DFT results

compound & symmetry & case & method & remark & workfunction [eV] \\
\hline
(100)-oriented BaIn$_{3}$Bi surface & I4mm & 7.3 Å film & DFT-r2SCAN & doubtful: the cells may differ in a second way, such as a distortion that only some of them made, so their differences needn't come from the stated change & 3.60 \\